Computed values

crystal  symmetry  method  modulus of rigidity [GPa]  elastic modulus (E) [GPa]
Pt8Mn  I4/mmm  r2SCAN  84  226
TiHf2N2  P6_3mc  r2SCAN  110  281
TiZr7Al4Fe4Ca12Si4O48  P1  r2SCAN+U  71  182
Pd7Au4Cd  P-1  r2SCAN  46  126
Hf2NaN3  Cmcm  r2SCAN  61  158
Sn16MoCa47O16  I4/mmm  r2SCAN  49  115
Rh6HoGeSi3  P-6m2  r2SCAN  91  239
Al7Fe5Er  Imm2  r2SCAN  87  212
AlAgNa2P2  Cmce  r2SCAN+rVV10  29  72
Ga4ZnCo3  Pmmm  r2SCAN  52  140
PbPdCa  Pnma  r2SCAN  20  55
ScZn2Ge2  P-3m1  r2SCAN  24  67
ZnZr8Hf2Sb5  I422  PBEsol  59  154
HgCu2GeSe3S  Cm  r2SCAN+rVV10  25  66
AlFe6Ge  P4/mmm  r2SCAN  66  175
ZnMg2N2  I4/mmm  r2SCAN  63  162